Within r²SCAN, a substitutional chlorine impurity at the sulfur site in CrS2 (chromium disulfide) [No. 205] (doped with 12.5% chlorine) is found to have a density of states within about 0.4 eV of the Fermi level of 0.182 states/eV per atom, a net spin moment of the cell of 9.043 μB and a largest spin moment on one atom of 2.924 μB.
Within GGA-PBEsol, a neutral Y-on-Sn antisite in Y4SnPTe2 [P2/m] (32-atom cell) is found to have a density of states within about 0.4 eV of the Fermi level of 0.432 states/eV per atom.
Within HSE12, a substitutional palladium impurity at the nickel site (site 1 of 3) in TaNi7 [No. 187] (on 1 of 21 sublattice sites) is found to have a density of states within about 0.4 eV of the Fermi level of 0.506 states/eV per atom.
Within rev-vdW-DF2, Y2Sc2O [No. 123] is found to have a density of states within about 0.4 eV of the Fermi level of 1.128 states/eV per atom.
Within r²SCAN, NiAuAgIn2 [No. 156] is found to have a density of states within about 0.4 eV of the Fermi level of 0.479 states/eV per atom.
Within HSE06, a substitutional fluorine impurity at the oxygen site (site 2 of 2) in nine-layer rhombohedral barium ruthenate (on 1 of 18 sublattice sites) (remark: doubtful: the cells may differ in a second way, such as a distortion that only some of them made, so their differences needn't come from the stated change) is found to have a density of states within about 0.4 eV of the Fermi level of 0.221 states/eV per atom.
A neutral indium-on-copper antisite defect in AgCu4In [No. 216] (calculated in a cell of 24 atoms) was studied in rMS-RPBEl, where its density of states within about 0.4 eV of the Fermi level equals 0.341 states/eV per atom.
PdPS (palladium phosphide sulfide) [No. 198] was studied in SOGGA11, where its density of states within about 0.4 eV of the Fermi level equals 0.447 states/eV per atom.
NbPtGe [No. 62] was studied in GGA-PBEsol, where its density of states within about 0.4 eV of the Fermi level equals 0.640 states/eV per atom.
A neutral vacancy on the copper sublattice (site 1 of 5) in ScZrCu10 [No. 47] (calculated in a cell of 24 atoms) was studied in HISS, where its density of states within about 0.4 eV of the Fermi level equals 0.431 states/eV per atom.
Within GGA-PBEsol, a neutral vacancy on the selenium sublattice (site 4 of 4) in a sheet of Hf3TaSe8 (calculated in a cell of 36 atoms) is found to have a density of states within about 0.4 eV of the Fermi level of 0.306 states/eV per atom.
4Ha-tantalum diselenide was studied in BEEF-vdW, where its density of states within about 0.4 eV of the Fermi level equals 0.666 states/eV per atom.
In substituting for Ge (next to 3 Ge, 5 Mo and 2 Si) in Mo3Ge4Si2 [C2/m] (1 in 12) was studied in vdW-DF3-opt2, where its density of states within about 0.4 eV of the Fermi level equals 0.264 states/eV per atom.
Within GGA-PBEsol, ordered Mo0.75W0.25Pt2 [No. 12] is found to have a density of states within about 0.4 eV of the Fermi level of 0.562 states/eV per atom and an energy of mixing from WPt2 and MoPt2 in the Immm structure of -1.082 meV/atom.
Within OFR2, Co substituting for Ni in Pt2Ni2GeSi [P4mm] (1 in 8) is found to have a density of states within about 0.4 eV of the Fermi level of 0.238 states/eV per atom.
BaSr3Rh4Co4Sn8 [No. 107] was studied in HSE06, where its density of states within about 0.4 eV of the Fermi level equals 0.504 states/eV per atom and its energy of mixing from BaRhCoSn2 and SrRhCoSn2 in the P4/nmm structure equals 1.572 meV/atom.